First-principles data

compound; method; remark; result
NHNH on Ir(100); rev-vdW-DF2; -; "vibrational zero-point energy change accompanying adsorption 0.11 eV; net Bader charge of the adsorbate -0.49 e; ΔΦ_ads at an area of 1.19 nm² per adsorbate -0.77 eV; maximum harmonic vibrational wavenumber of the adsorbate 3354 cm⁻¹"
adsorbed AlCl2I on Al-terminated NiAl(100); rev-vdW-DF2; some starts fell apart, so it may be short-lived; "vibrational zero-point energy change accompanying adsorption 0.01 eV; net Bader charge of the adsorbate -1.32 e; ΔΦ_ads at an area of 1.0 nm² per adsorbate 0.60 eV; maximum harmonic vibrational wavenumber of the adsorbate 516 cm⁻¹"
cyclic surface species cyclo[CH(SiI3)CHCHCHCH] on the mixed silicon/titanium-terminated Ti5Si3(0001) face; rev-vdW-DF2; "the program warned about an electronic state; some starts fell apart, so it may be short-lived"; "vibrational zero-point energy change accompanying adsorption -0.05 eV; net Bader charge of the adsorbate -1.18 e; ΔΦ_ads at an area of 1.44 nm² per adsorbate -0.27 eV; maximum harmonic vibrational wavenumber of the adsorbate 3112 cm⁻¹"
C6H6 adsorbate on a Si/Ti-terminated (131) slab of C54-type TiSi2 (bulk axes a < b < c); rev-vdW-DF2; -; "vibrational zero-point energy change accompanying adsorption 0.02 eV; net Bader charge of the adsorbate -0.35 e; ΔΦ_ads at an area of 1.11 nm² per adsorbate -0.53 eV; maximum harmonic vibrational wavenumber of the adsorbate 3099 cm⁻¹"
CpH adsorbed on Al/Cu-terminated η2-CuAl(001) (axes b < c < a); rev-vdW-DF2; -; "vibrational zero-point energy change accompanying adsorption 0.02 eV; net Bader charge of the adsorbate -1.37 e; ΔΦ_ads at an area of 1.23 nm² per adsorbate -0.22 eV; maximum harmonic vibrational wavenumber of the adsorbate 3081 cm⁻¹"
SiH3CH2CHCH2 on the Co/Si-terminated (110) surface of CoSi2; rev-vdW-DF2; -; "vibrational zero-point energy change accompanying adsorption 0.04 eV; net Bader charge of the adsorbate -1.16 e; ΔΦ_ads at an area of 1.21 nm² per adsorbate -0.16 eV; maximum harmonic vibrational wavenumber of the adsorbate 2956 cm⁻¹"